With r2SCAN+rVV10, we obtain for a (100) slab of tetragonal Al5NiCo2 (space group I4mm, #107) (film thickness 4.0 Å) a surface energy of 1.8 J/m2.
With DFT-LDA, we obtain for a (10-10) slab of hexagonal Ga3Pd2Ca3Ge (space group P-62m, #189) (film thickness 18.8 Å) (remark: doubtful: it includes the strain energy of another functional's geometry) a surface energy of 1.2 J/m2.
With r2SCAN meta-GGA, we obtain for Cr replacing Mn (Cr_Mn) (site 1 of 2) in tetragonal Fe3Mn2 (space group P4/mmm, #123) (Cr doping level: 12.5%) (remark: doubtful: the cells may be in different spin or electronic states, so their differences needn't come from the stated change) a lattice constant a of 2.572 Å, a lattice constant c of 19.20 Å, a mean distance from the doped site to its 12 nearest neighbours of 2.664 Å and a change in volume per atom of 1.704 %.
Calculations on Pb replacing Ga (Pb_Ga) in hexagonal AlGaLa (space group P6_3/mmc, #194) (1/8 substitution) with r2SCAN meta-GGA yield a lattice constant a of 4.382 Å, a lattice constant c of 9.058 Å, a mean distance from the doped site to its 3 nearest neighbours of 2.683 Å and a change in volume per atom of 1.577 %.
Calculations on Zn replacing Cu (Zn_Cu) in monoclinic Cd2Cu2Ba2S5 (space group C2/m, #12) (1/6 substitution) with r2SCAN meta-GGA yield a lattice constant a of 14.78 Å, a lattice constant b of 4.105 Å, a lattice constant c of 9.201 Å, a mean distance from the doped site to its 3 nearest neighbours of 2.435 Å and a change in volume per atom of 0.177 %.
With r2SCAN+D4, we obtain for a (110) slab of monoclinic InAgBaP2 (space group C2/m, #12) (film thickness 8.1 Å) a surface energy of 0.7 J/m2.
With MACE-MPA-0 (machine-learned potential), we obtain for orthorhombic AlAsO4 (aluminum orthoarsenate) (space group Cmmm, #65) a lowest optical phonon at the zone centre (negative if imaginary) of 172.5 cm⁻¹.
With HSE06 hybrid DFT, we obtain for the (110) surface of RbCuC2 (space group P4/mmm) (6.3 Å film) a theoretical band gap of 3.4 eV.